Calculated properties

Within r2SCAN+rVV10, the AlSb (110)/ZrCoBi (110) interface is found to have an ideal work of separation (W_sep) of 2.10 J m⁻², a shortest nearest-neighbor distance across the interface of 2.55 Å and an interface dipole potential step ΔV of 0.206 eV. In₀.₁₈₇₅Al₀.₆₈₇₅Ga₀.₁₂₅As₀.₅Sb₀.₅/InP, strained to InP (001) was studied in HSE06+SOC, where its conduction band offset ΔE_c (positive if lower in In₀.₁₈₇₅Al₀.₆₈₇₅Ga₀.₁₂₅As₀.₅Sb₀.₅) equals -0.746 eV, its valence band offset ΔE_v (positive if lower in InP) equals 0.650 eV, its calculated E_g(In₀.₁₈₇₅Al₀.₆₈₇₅Ga₀.₁₂₅As₀.₅Sb₀.₅) equals 1.48 eV and its calculated E_g(InP) equals 1.38 eV. Within HSE06+SOC, Hg0.125Zn0.875S0.375Te0.625/Zn0.9375Mg0.0625Se on GaAs(001) is found to have a conduction band offset ΔE_c (positive if lower in Hg₀.₁₂₅Zn₀.₈₇₅S₀.₃₇₅Te₀.₆₂₅) of 0.00732 eV, a valence band offset ΔE_v (positive if lower in Zn₀.₉₃₇₅Mg₀.₀₆₂₅Se) of 0.935 eV, a calculated E_g(Hg₀.₁₂₅Zn₀.₈₇₅S₀.₃₇₅Te₀.₆₂₅) of 1.43 eV and a calculated E_g(Zn₀.₉₃₇₅Mg₀.₀₆₂₅Se) of 2.37 eV. the SnO₂ (110)/cubic CdSe (110) interface was studied in r2SCAN+rVV10, where its ideal work of separation (W_sep) equals 0.492 J m⁻², its shortest nearest-neighbor distance across the interface equals 2.23 Å and its interface dipole potential step ΔV equals 0.773 eV. the hexagonal GaN (101̄0)/MgCN₂ (011̄2) interface, lattice match 2 was studied in r2SCAN+rVV10 with HSE06 band edges, where its valence band offset ΔE_v (positive if lower in MgCN₂) equals 0.390 eV and its conduction band offset ΔE_c (positive if lower in MgCN₂) equals -1.44 eV. the Pt (111)/Li₃Sb (111) interface was studied in r2SCAN+rVV10 (remark: this method failed a lab check: work of separation), where its ideal work of separation (W_sep) equals 1.86 J m⁻². In0.5Al0.1875Ga0.3125As/InP on InP(001) was studied in HSE06+SOC, where its conduction band offset ΔE_c (positive if lower in In₀.₅Al₀.₁₈₇₅Ga₀.₃₁₂₅As) equals 0.111 eV, its valence band offset ΔE_v (positive if lower in InP) equals 0.343 eV, its calculated E_g(In₀.₅Al₀.₁₈₇₅Ga₀.₃₁₂₅As) equals 0.931 eV and its calculated E_g(InP) equals 1.38 eV. monolayer MoSe2 on Tl(0001) was studied in r2SCAN+rVV10 with HSE06 band edges (remark: this method failed a lab check: a barrier's change between two contacts, against spectra), where its electron injection barrier equals 0.335 eV and its hole injection barrier equals 1.47 eV. Within r2SCAN+rVV10, P63/mmc Ta2AlC(0001) on P63mc GaN(10-10) is found to have a shortest nearest-neighbor distance across the interface of 2.07 Å and an interface dipole potential step ΔV of 0.723 eV. the TaAs (001)/CaTiO₃ (010) interface was studied in r2SCAN+rVV10, where its shortest nearest-neighbor distance across the interface equals 2.04 Å and its interface dipole potential step ΔV equals 0.295 eV. the In (001)/Rb₂PtCl₆ (100) interface, lattice match 3 was studied in r2SCAN+rVV10 (remark: this method failed a lab check: work of separation), where its ideal work of separation (W_sep) equals 0.180 J m⁻². the NdOCl (001)/tetragonal ZrO₂ (001) interface was studied in r2SCAN+rVV10, where its ideal work of separation (W_sep) equals 0.237 J m⁻², its shortest nearest-neighbor distance across the interface equals 2.93 Å and its interface dipole potential step ΔV equals -0.268 eV. the MgO (100)/BaSb₂O₆ (112̄0) interface was studied in r2SCAN+rVV10, where its ideal work of separation (W_sep) equals 1.29 J m⁻², its shortest nearest-neighbor distance across the interface equals 1.94 Å and its interface dipole potential step ΔV equals -1.97 eV. Within r2SCAN+rVV10, Pnma PdSi(111) on F-43m ZnTe(110) (remark: this method failed a lab check: work of separation) is found to have an ideal work of separation (W_sep) of 0.912 J m⁻². Within r2SCAN+rVV10 with HSE06 band edges, I-42m Cu2HgSiTe4(001) on F-43m BeSe(110) is found to have a valence band offset ΔE_v (positive if lower in BeSe) of 1.95 eV and a conduction band offset ΔE_c (positive if lower in BeSe) of -0.693 eV. the CdO (100)/GaPO₄ (101̄2) interface was studied in r2SCAN+rVV10, where its ideal work of separation (W_sep) equals 1.30 J m⁻², its shortest nearest-neighbor distance across the interface equals 1.85 Å and its interface dipole potential step ΔV equals -3.82 eV.